First-principles data

tetragonal nickel monogermanide in P4/nmm, No. 129
functional: HLE17
density of states within about 0.4 eV of the Fermi level: 0.360 states/eV per atom

rhombohedral SrNi4O8 in R-3m, No. 166
functional: OFR2
density of states within about 0.4 eV of the Fermi level: 0.564 states/eV per atom
spin polarisation near the Fermi level: 56.22 %
largest spin moment on one atom: 1.094 μB

hexagonal Mg4LaCu in P-62m, No. 189
functional: r²SCAN+D3(BJ)
density of states within about 0.4 eV of the Fermi level: 0.600 states/eV per atom

monoclinic GaBPSb in Cm, No. 8, substitutional Sn on the Sb site (site 3 of 3), 1 in every 6 substituted
functional: HSE06
density of states within about 0.4 eV of the Fermi level: 0.073 states/eV per atom

B2 ruthenium monoaluminide in Pm-3m, No. 221, substitutional Cu on the Al site, 1 in every 16 substituted
functional: PBEsol
density of states within about 0.4 eV of the Fermi level: 0.810 states/eV per atom

tetragonal Ca4Au3Sb in I4/mmm, No. 139
functional: BEEF-vdW
remark: doubtful
density of states within about 0.4 eV of the Fermi level: 0.465 states/eV per atom

TaCo2Al5 in I4/mmm
functional: MS-B86bl
density of states within about 0.4 eV of the Fermi level: 0.260 states/eV per atom

orthorhombic Sc2PtNiZn4 in Amm2, No. 38
functional: r²SCAN
density of states within about 0.4 eV of the Fermi level: 0.497 states/eV per atom

tetragonal Fe4CoNi11 in P4/mmm, No. 123, substitutional Pd on the Ni site (site 1 of 4), 4.55% Pd doping
functional: r²SCAN
density of states within about 0.4 eV of the Fermi level: 0.577 states/eV per atom
spin polarisation near the Fermi level: -55.08 %
net spin moment of the cell: 43.32 μB
largest spin moment on one atom: 3.229 μB

TiMo3Se8 in P-6m2
functional: MGGAC
density of states within about 0.4 eV of the Fermi level: 0.144 states/eV per atom

cubic Co7Cu in Fm-3m, No. 225, neutral vacant Cu site, 32-atom supercell
functional: r²SCAN+rVV10
density of states within about 0.4 eV of the Fermi level: 0.874 states/eV per atom
spin polarisation near the Fermi level: -71.57 %
largest spin moment on one atom: 1.970 μB

monoclinic Ti3C2O in C2/m, No. 12, substitutional Mo on the Ti site (site 1 of 2), 1 in every 18 substituted
functional: r²SCAN+SOC
density of states within about 0.4 eV of the Fermi level: 0.322 states/eV per atom

tetragonal Pd4Cu in I4/mmm, No. 139
functional: vdW-DF-C09
density of states within about 0.4 eV of the Fermi level: 1.513 states/eV per atom

Ir4InSe8 in I-4m2
functional: rev-vdW-DF2
density of states within about 0.4 eV of the Fermi level: 0.504 states/eV per atom

triclinic Hf4TaSSe9 in P1, No. 1, neutral Ta on the Hf site (site 3 of 4), 30-atom supercell
functional: HSE06+D3(BJ)
density of states within about 0.4 eV of the Fermi level: 0.143 states/eV per atom

tetragonal Nb2PdSi2 in P4/mbm, No. 127, substitutional Hf on the Nb site, 1 in every 12 substituted
functional: HSE06
density of states within about 0.4 eV of the Fermi level: 0.407 states/eV per atom

monoclinic ZrTiSe3Te in Pm, No. 6, neutral Te on the Ti site (next to 6 Se), 24-atom supercell
functional: r²SCAN+SOC
density of states within about 0.4 eV of the Fermi level: 0.257 states/eV per atom

cubic HfRhNi4 in F-43m, No. 216, substitutional Ir on the Rh site, 1 in every 4 substituted
functional: vdW-DF2
density of states within about 0.4 eV of the Fermi level: 1.575 states/eV per atom

hexagonal Ca3Mg2Au3 in P6_3/mcm, No. 193, neutral Au on the Mg site, 32-atom supercell
functional: r²SCAN+SOC
density of states within about 0.4 eV of the Fermi level: 0.471 states/eV per atom

triclinic In2HgTe2 in P-1, No. 2, substitutional Cd on the In site (next to 2 Hg and 4 Te), 1 in every 12 substituted
functional: PBEsol
density of states within about 0.4 eV of the Fermi level: 0.347 states/eV per atom

tetragonal Ba2Zn4InGe3 in P-4m2, No. 115
functional: PBEsol
density of states within about 0.4 eV of the Fermi level: 0.292 states/eV per atom

Hf2TaNb3C6 in P-3m1, neutral Nb vacancy (site 1 of 2), 36-atom cell
functional: r²SCAN
density of states within about 0.4 eV of the Fermi level: 0.259 states/eV per atom

tetragonal PdCuZnAl in P4mm, No. 99, neutral Al on the Pd site, 32-atom supercell
functional: vdW-DF-cx
density of states within about 0.4 eV of the Fermi level: 0.273 states/eV per atom

La2CoCuC in P4/mmm, Pt substituting for Cu, 1 in 6
functional: PBEsol
density of states within about 0.4 eV of the Fermi level: 0.599 states/eV per atom

triclinic Sn4Ge3 in P1, No. 1, neutral vacant Ge site (site 5 of 6), 28-atom supercell
functional: PBEsol
density of states within about 0.4 eV of the Fermi level: 0.294 states/eV per atom

rhombohedral Sc2GeS in R-3m, No. 166
functional: HSE06
density of states within about 0.4 eV of the Fermi level: 0.191 states/eV per atom

tetragonal W2RhCo in I4/mmm, No. 139
functional: PBEsol
density of states within about 0.4 eV of the Fermi level: 0.604 states/eV per atom

tetragonal Cs2AgPbCl6 in I4/m, No. 87, neutral vacant Pb site, 40-atom supercell
functional: r²SCAN
remark: doubtful: the average over energy may be far from the value at the Fermi level itself, and can even change the other way
density of states within about 0.4 eV of the Fermi level: 0.176 states/eV per atom

rhombohedral Au2CuZn4 in R-3m, No. 166
functional: HSE06
remark: doubtful
density of states within about 0.4 eV of the Fermi level: 0.216 states/eV per atom

tetragonal Hf2PdCu2 in P4/mbm, No. 127, substitutional Ni on the Pd site, 1 in every 6 substituted
functional: HSE12s
density of states within about 0.4 eV of the Fermi level: 0.668 states/eV per atom

tetragonal Mg2Ir5ZnB2 in P4/mbm, No. 127, neutral vacant B site, 40-atom supercell
functional: BEEF-vdW
density of states within about 0.4 eV of the Fermi level: 0.474 states/eV per atom

trigonal Y3PdAuAgIn3 in P3, No. 143, neutral interstitial N atom, 27-atom supercell
functional: HISS
density of states within about 0.4 eV of the Fermi level: 0.317 states/eV per atom